Calculated properties

- InGa2AlAs2P2 (P2): vdW-DF3-opt1 mixing energy relative to InGa2AlP4 and InGa2AlAs4 in the P-42m structure 7.498 meV/atom